amorphous oxide with a metal composition of In:Ga:Zn = 2:1:1, O atom (bonded to 3 In; 2.98 Å from the defect) at an O vacancy holding one H (charge +1; as H on metal; the missing O was bonded to 1 In, 1 Ga and 1 Zn; nearest metals Ga at 1.7 Å, Zn at 2.1 Å, In at 2.1 Å, In at 3.6 Å and In at 3.8 Å) by r2SCAN (remark: not checked against measurements; a learned potential made the glass; without the cell's charged background, about 0.2 eV higher per unit of positive charge; with the core hole its sign may differ) => initial-state oxygen 1s core-electron binding energy minus its mean value in the film without defects -0.52 eV, O 1s binding energy shift in the initial-state approximation, relative to the same atom without the defect 0.31 eV
clean cobalt (0001) surface, reaction H2 → H* + H*, 0.84 nm² cell by r2SCAN+rVV10 (remark: this method missed its lab check on barriers) => surface reaction barrier starting from the adsorbed state 0.06 eV, ETS relative to the separated reactants -0.27 eV
gas-phase protolysis Mo(CH2CHCH2)Cp(CO)2 + CH3OH → Mo(CH2CHCH2)(CH3O)(CO)2 + CpH by PW6B95-D3(BJ)//ωB97X-D3(BJ) (remark: the same calculation in ωB97M-V missed its lab check on activation energies; the saddle lies below the separated products; part of the path wasn't followed, so the barrier may be higher) => activation enthalpy at 298 K relative to the separated reactants on the singlet surface 149.7 kJ/mol
gas-phase formation of IrI(CO)3 and CH3CHCH2 from Ir(CH2CHCH2)(CO)3 and HI by protonolysis by CCSD(T)//ωB97X-D3(BJ) (remark: the same calculation in ωB97M-V missed its lab check on transition metals' reaction enthalpies) => molar reaction enthalpy ΔrH at T = 298 K -89.1 kJ/mol
the second transition state in the aqueous cleavage of the Si-O bond of Si(OSiH3)2(SiH3)-OSiH3 (a cluster model of silicon's native oxide) by acid hydrolysis with H3O⁺, 3 further explicit waters, etchant at 1 mol/L, associative path; at this point: Si-O breaks and H transfer by ωB97M-V/SMD//B3LYP-D4 => WBI(Si–O_leaving) 0.23, IAO-derived charge of the silicon center 1.47 e, IAO partial charge of the leaving oxygen atom -0.86 e
orthorhombic TiNi2Cu (Pmmn, No. 59), with the a axis shorter than b by PBEsol + Boltzmann transport (remark: the same calculation in r2SCAN missed its lab check) => electrical resistivity due to phonon scattering at 373 K, current along a 13.4 μΩ·cm, phonon-limited electrical resistivity along b at 373 K 15.7 μΩ·cm, electrical resistivity due to phonon scattering at 373 K, current along c 36.0 μΩ·cm, directionally averaged electron-phonon resistivity at 373 K 18.1 μΩ·cm
gaseous CoCp(NH3)⁻, quartet, in loosely held pieces, anion of: ammine(cyclopentadienyl)cobalt by ωB97X-D3(BJ) (remark: a structure keeps a stray imaginary mode; the ion is at best metastable) => minimum Co-C distance 2.362 Å, Co–N interatomic distance 5.395 Å
orthorhombic zirconium monosilicide (Cmcm, No. 63), paired Zr and Si vacancies by PBEsol (remark: the same calculation in r2SCAN missed its lab check on diffusion in compounds) => effective defect formation energy in the stoichiometric compound at 300 °C 4.27 eV